Simulation summary

At the PBE0-D3(BJ)//ωB97X-D3(BJ) level, the gas-phase dissociative ionization e⁻ + SeH(NHMe) → SeH + NHMe⁺ (rearranged) + 2 e⁻ (remark: not checked against measurements) shows an Eth (thermochemical, 0 K) of 8.24 eV.

At the ωB97M-V//r2SCAN+rVV10 level, Co(acac)2 adsorbed on α-cristobalite SiO2(101) with 4.9 single silanols per nm² (coverage 0.61 × 10¹⁴ cm⁻², molecular state) (remark: the same calculation in r2SCAN+rVV10 missed its lab check) shows an E_ads (negative for stable adsorption) of -1.32 eV.

At the RPBE//rev-vdW-DF2 level, the reaction Mo(CH2CHCH2)Cp(CO)2* + H* → MoCp(CO)2* + CH3CHCH2* on Mo(111) (remark: the path may rise further; only an estimate, as no saddle converged) shows a reaction barrier referenced to the separately adsorbed reactants of 0.85 eV.

At the RPBE//rev-vdW-DF2 level, Si3H8 adsorbed on Si-terminated NiSi2(111) (remark: the same calculation in rev-vdW-DF2 missed its lab check) shows an adsorption energy (negative values indicate binding) of 0.29 eV and a formation energy (reference species: SiH₄(g), H₂(g)) of 0.49 eV.

According to RPBE, a Re substitutional (ReRh) in face-centered cubic rhodium (remark: the same calculation in PBEsol missed its lab check) has a diagonal component of the isotropic elastic dipole tensor, P11 = P22 = P33 (positive for lattice expansion) of 0.8 eV.

At the r2SCAN+rVV10//rev-vdW-DF2 level, the reaction Co(EtCp)2(g) + 2 SiH4(g) → CoSi2(s) + 2 cyclo[C(CHCH3)CHCHCHCH](g) + 5 H2(g) (remark: this method missed its lab check, putting depositions too far uphill) shows a reaction energy from total electronic energies of 0.75 eV, a ΔG_rxn (200 °C, each gas at 1 bar) of -2.03 eV, a ΔG_rxn (300 °C, each gas at 1 bar) of -2.52 eV and a ΔG_rxn (400 °C, each gas at 1 bar) of -3.03 eV.

At the r2SCAN + Boltzmann transport with a constant relaxation time level, Ni2TaAl (Fm-3m) (r2SCAN structure) (remark: this method missed its lab check on Hall coefficients for a constant mean free path; the lattice has imaginary phonons at 295 K in one or more functionals) shows a weak-field ordinary Hall coefficient at 295 K of 1.35 ×10⁻¹⁰ m³/C.

According to r²SCAN, S hopping between interstitial positions in tetragonal copper dialuminide (No. 140) (highest-lying saddle configuration for diffusion in 3D, sulfur neighboured by 4 Al and 2 Cu, host aluminum dislodged from lattice sites) has a ħω of S (softer of two modes perpendicular to the path, fixed host) of 29 meV and an energy ħω of the higher of the two S modes transverse to the diffusion path (frozen lattice) of 49 meV.